compound & space group & case & theory & remark & result \\
\hline
HfO₄Zr & Cmmm, No. 65 & platinum incorporated on the zirconium sublattice & G0W0 from r2SCAN + r2SCAN relaxation energies & spin-orbit coupling matters here, and is left out; less sure for a partly filled d or f shell; the host's gap may be too narrow; not converged with the cell's size; not checked against measurements & ε(+/0) − Ev 0.92 eV; ε(2-/4-) − Ev 4.00 eV \\
α-cristobalite SiO₂(101) slab bearing 4.9 single silanols (≡Si-OH) per square nanometer of surface & - & band of the antisymmetric C-H stretch of CH3 bonded to N (the higher in wavenumber of 2 such; 2 modes per cell) at the reacting site before the step O-Hf(C5H5)(NMe2)(OH)* + H2O → O-Hf(C5H5)(OH)2* + HNMe2 (earlier: HfCp(NMe2)3 binds at O-H and loses NMe2 as HNMe2, then H2O replaces the grafted group's NMe2 with OH, releasing HNMe2), A_cell = 1.6 nm² & r2SCAN+rVV10 & not checked against measurements & IR intensity per cell with the field normal to the surface 2.1 km/mol \\
cubic Rh & Fm3̄m, No. 225 & atomic N adsorbate on the (111)-oriented surface, unreconstructed vicinal (332), close-packed B-type steps (triangular microfacet), terrace width 12.3 Å, one N per 8.0 Å of step length, N at a step site bound to 1 step-edge, 1 terrace and 2 step-foot Rh & DFT-PBEsol & converged only to about 0.04 eV & work function change relative to the clean surface 0.10 eV \\
monoclinic HfO₂ & P2₁/c, No. 14 & silicon incorporated on the hafnium sublattice paired with tungsten incorporated on the hafnium sublattice, charge 0, spin 1, about C1 symmetry, nucleus: W with 7 O at 2.03 to 2.36 Å, part of the defect and with the most spin & DD-PBE0 on HSE06 geometries & transition-metal guests' couplings missed their lab check; the orbital term is left out, and may be large; the isotropic part lacks core polarization & ¹⁸³W anisotropic HFCC (A∥ − A_iso)/2 12.8 MHz \\
CH₃CH₂CH adsorbed on the (110) facet of tetragonal-phase MoSi₂ terminated by molybdenum and silicon & - & - & rev-vdW-DF2 & - & Bader net charge Q_ads -1.31 e; ΔΦ_ads at an area of 1.25 nm² per adsorbate -0.41 eV; maximum harmonic vibrational wavenumber of the adsorbate 3020 cm-1 \\
otherwise clean GaN(101̄0) with one Sc atom in the nearest like top site that isn't bonded to the site & - & reaction CH3* + H* → CH4(g) (recombinative desorption) at two bonded surface atoms (Ga-CH3 and N-H), lateral cell area of 1.32 nm² & r2SCAN+rVV10 & - & Bader charge of reacting Ga (TS) 1.64 e; Bader charge of reacting N (TS) -1.62 e; Bader charge of reacting H (TS) 0.35 e; Bader charge of reacting C (TS) -0.44 e \\
MgF₂(110) & - & reaction Mg* + 2 F* + CH3SH(g) → Mg vacancy + MgF(SCH3)(g) + HF(g) at a top Mg atom (originally bonded to 5 F), A = 1.58 nm² per surface cell & ωB97M-V//r2SCAN+rVV10 & r2SCAN+rVV10 missed its lab check on which materials etch & overall ΔE per removed atom 6.65 eV \\
hexagonal Co & P6₃/mmc, No. 194 & diffusion of interstitial phosphorus, FM, maximum diffusivity direction within the (001) plane, P2 pressure 1 bar, dilute solution assumed and no compound allowed to form & r2SCAN + harmonic transition-state theory on rescaled RPBE geometries and vibrations & not checked against measurements; this functional tends to overestimate metals' moments & log10 P (permeability in atoms/m/s, T = 100 °C) -3.1; log10 P (permeability in atoms/m/s, T = 400 °C) 6.4; log10 P (permeability in atoms/m/s, T = 800 °C) 10.9 \\
Si & - & substitutional tin impurity paired with a fluorine interstitial, spin state with total moment 1 μB for defect charge 0 and 0 μB for defect charge -1, metastable form of the defect at charge 0 & HISS & one charge is never the lowest (negative U); such barriers missed their lab check, and real ones can be far lower & classical electron-capture energy barrier from the crossing of the configuration-coordinate curves, initial charge 0 0.81 eV; non-radiative electron-capture barrier by Marcus theory, starting from charge state 0 0.64 eV; Marcus barrier height for hole trapping at the defect with charge -1 0.04 eV \\
(110) face of InAs with no preadsorbed species & - & etch step CH2F2(g) → CH2F (on 1 As) + F (on 1 In) (CH2F2 breaking its C-F bond), 1.57 nm² slab model & rev-vdW-DF2//r2SCAN+rVV10 & not checked against measurements & ΔE‡ relative to the adsorbed reactants 0.88 eV; ETS (relative to separated reactants) 0.59 eV; reverse activation energy 1.24 eV; overall Ea (max. rise from any state to a later state) 0.88 eV \\
C penetration into TiSi(210) (Si/Ti termination) & - & axes b < c < a, 1.0 C atoms/nm², from its most stable site on the surface to that up to 2.15 Å deep & RPBE + harmonic transition-state theory on rescaled rev-vdW-DF2 geometries and vibrations & not checked against measurements & log₁₀(k/s⁻¹) at 200 °C 7.1; log₁₀(k/s⁻¹) at 300 °C 8.1; log₁₀(k/s⁻¹) at 400 °C 8.8 \\
AsGa & - & beryllium incorporated on the gallium sublattice paired with selenium incorporated on the arsenic sublattice, charge 0, C3v symmetry, local vibrational mode: the highest of 2, 2-fold degenerate & RPBE at r2SCAN's lattice & - & harmonic wavenumber for a supercell of 64 lattice sites with single-k-point sampling 515 cm-1 \\
amorphous 5:1:3 indium-gallium-zinc oxide & - & O atom (bonded to 3 In and 1 Zn at 2.00 to 2.42 Å), quenched, defect-free, sample ID 6 & LAK on r2SCAN geometries & such values missed their lab check; a learned potential made the glass & ¹⁷O quadrupolar coupling constant C_Q 2.53 MHz \\
wet-etch step in which aqueous F⁻ breaks the W-O bond of the WO₃ cluster model WO₂(OH)-OWO₂OH & - & no further explicit waters, etchant at 1 mol/L, a path on which the metal first binds the new group & ωB97M-V/SMD//B3LYP-D4 & this method missed its lab check; the metal has fewer neighbors than in many solids, so may react far more easily than its film; the metal may hold too few waters; with so few waters the barrier may be far off; ωB97M-V's barriers on metals are below measured ones; forms with a further bridge, which can be much lower, were left out & ΔG‡ at 25 °C (maximum rise in G from the reactants or any prior minimum) 30.9 kJ/mol; log10 of the pseudo-first-order Eyring rate constant per bond in s⁻¹ at 25 °C and 1 mol/L etchant 7.4 \\
bare Pd(111) & - & ordered monolayer of the thiol C8H18S (R-SH → RS* + ½ H2, R = octyl), 3.81 molecules per nm², 1 per cell & r2SCAN+rVV10 on rev-vdW-DF2 geometries & not checked against measurements; r2SCAN+rVV10's magnetism here may be an artefact & average reaction energy per adsorbate (uncoated surface and gas as reference, negative = favourable) -2.46 eV; bare-substrate work function 5.35 eV \\
3C-SiC & F-43m & Ti on C's site, charge +1, 1 unpaired electron, Ti relaxed off the site, like an interstitial beside a vacancy & DFT-PBEsol & from a small supercell, whose images affect the defect strongly & d(Ti–C) for the 3 closest C neighboring Ti or its starting site 2.11 Å; d(Ti–Si) for the 3 closest Si neighboring Ti or its starting site 2.29 Å; d(Ti–Si) for the 4th closest Si atom among the neighbours of Ti and of its initial site 3.03 Å \\
amorphous Al₂O₃ with 7.2 OH groups/nm² & - & N atom (bonded to 2 C and Zr; accepting an H bond from O) of intact adsorbed ZrCp(NMe2)3, areal coverage of 0.45 per square nanometer & HSE06 ΔSCF on r2SCAN+rVV10 geometries & not checked against measurements; one small patch, and a learned potential made the glass; the surface is metastable, as it has a lower form; at best metastable, as a reacted form is lower; a bond of the surface opens & core-electron binding-energy shift, N 1s, relative to N bonded to 2 C and Zr in ZrCp(NMe2)3 gas, averaged over 3 such sites 0.27 eV \\
Sb-for-Si substitution at the CSL interface of tetragonal WSi₂(110) and TiN(111) (Ti-terminated) & - & on the highest-compression Si site, 1 solute per 0.71 nm², 4:9 surface-cell ratio, 0.2° in-plane rotation, TiN under 1.2% and 0.4% strain & DFT-r2SCAN & not checked against measurements; an idealized interface, with no sites tried inside the TiN & ΔE_seg from a substitutional site in bulk WSi₂ (negative = attractive) -0.01 eV \\
Tl-substituted In₂O₃ (Ia-3, 1.56% of In atoms replaced, dopant density 4.8×10²⁰ cm⁻³) & - & neutral charge state, periodic dopant images, 6 O nearest neighbours, cell held at the pristine r2SCAN lattice, site symmetry 2 & DFT-r2SCAN & not checked against measurements; another form is close in energy, and other methods may prefer it & dopant-induced linear strain normalized to dopant density 1.45 Å3; theoretical shift in band-gap energy when only the dopants' lattice strain is included -0.012 eV \\
second transition state in the aqueous oxidation of the Si-H bond of Si(OH)3-H by H2O2 with F⁻ & - & 3 further explicit waters, etchant at 1 mol/L, its parts already together, multistep oxidation; at this point: H-O forms, Si-H breaks, O-O breaks and H transfer & ωB97M-V/SMD//B3LYP-D4 & probably too high, as this functional overestimates saddles with a long O-O bond & WBI(Si–H_leaving) 0.51; IAO partial charge of the central Si 1.72 e; leaving H atom charge (IAO) -0.20 e \\
ruthenium & P6$_3$/mmc & F-O pair (F off-centre on a vacant Ru site and interstitial O), supercell of 96 sites, d(F–O) = 2.15 Å, no host neighbors in common, CN(F–Ru) = 3, CN(O–Ru) = 3 & DFT-r2SCAN & - & d_min(O-Ru) 1.94 Å \\
MgZnO2 (Pmc21) with Ga on 12.5% of the Mg sites (2.6×10²¹ cm⁻³) & - & ordered alloy, periodic array of neutral dopants, at the undoped r2SCAN lattice & DFT-r2SCAN & not checked against measurements & mean stress-free linear lattice strain 0.334 %; strain along the a lattice vector with the cell unconstrained 0.072 %; relative change in the b lattice constant if the cell were allowed to relax 0.177 %; stress-free strain along c 0.752 %; dopant-induced linear strain normalized to dopant density 1.26 Å3; theoretical shift in band-gap energy when only the dopants' lattice strain is included -0.041 eV \\
gallium zinc oxide (amorphous, 5 Ga per 1 Zn) & - & Ga atom (bonded to 4 O at 1.82 to 1.86 Å) (the 3rd highest in coupling of 3 such), quenched, defect-free, sample ID 3 & r2SCAN with semicore states & such values missed their lab check; a learned potential made the glass & nuclear quadrupole coupling constant C_Q of ⁷¹Ga -11.4 MHz \\
amorphous 2:3:1 indium-gallium-zinc oxide & - & O atom (bonded to 1 In, 2 Ga and 1 Zn; 3.40 Å from the defect) at interstitial H (charge +1; as a hydroxyl; nearest metals Ga at 2.6 Å, Ga at 2.6 Å, In at 2.7 Å, Zn at 2.8 Å and Ga at 2.8 Å) & LAK on r2SCAN geometries & such values missed their lab check; a learned potential made the glass; includes a lasting rearrangement of the glass & ¹⁷O quadrupolar coupling constant C_Q 2.14 MHz \\